First-principles data

- Sn at the Σ17 (530)[001] symmetric tilt grain boundary in bcc Mo, substituting on the most open Mo site, one solute atom per 0.87 nm²: r2SCAN (remark: this method missed its lab check) solute segregation energy, referenced to a substitutional site in bulk Mo (negative values favour segregation) -0.76 eV